DFT results

Compound  Symmetry  Case  Method  Remark  Result
MgScIrCu  F-43m, No. 216  -  r²SCAN  -  density of states N(E) averaged over approximately EF ± 0.2 eV 0.506 states/eV per atom; average electron speed at the Fermi level 5.378 10⁵ m/s; intraband plasma frequency ωp (isotropic average) 5.501 eV; ⟨ρλ⟩ (orientational average) 10.74 10⁻¹⁶ Ω m²
Heusler NbRu2Ga  Fm-3m, No. 225  cell parameters taken from NbRu2Al  vdW-DF-cx  -  density of states N(E) averaged over approximately EF ± 0.2 eV 0.073 states/eV per atom
InGaSb2  Pmm2, No. 25  -  PBEsol+D3(BJ)  -  density of states N(E) averaged over approximately EF ± 0.2 eV 0.393 states/eV per atom; average electron speed at the Fermi level 10.07 10⁵ m/s
CdCoNiPb  F-43m, No. 216  -  HSE06  -  density of states N(E) averaged over approximately EF ± 0.2 eV 0.222 states/eV per atom; DOS spin polarization near EF -6.07 %; GH 27.23 GPa; E_Hill 74.18 GPa; single-crystal elastic constant C11 116.8 GPa; single-crystal elastic constant C12 76.16 GPa
Sc2FePd  P4/mmm  -  PBEsol  -  density of states N(E) averaged over approximately EF ± 0.2 eV 0.332 states/eV per atom; average electron speed at the Fermi level 4.701 10⁵ m/s
Ba2Sb  I4/mmm  -0.5% uniaxial strain along [110]  HSE03  doubtful  density of states N(E) averaged over approximately EF ± 0.2 eV 0.446 states/eV per atom
Ti2GaO  R3m, No. 160  -  r2SCAN+D3(BJ)-ATM  -  density of states N(E) averaged over approximately EF ± 0.2 eV 0.711 states/eV per atom; average electron speed at the Fermi level 2.010 10⁵ m/s
BaCu3O4  Cmmm, No. 65  -  PBEsol  -  density of states N(E) averaged over approximately EF ± 0.2 eV 0.323 states/eV per atom; DOS spin polarization near EF 0.79 %; largest local spin magnetic moment μ_spin 0.207 μB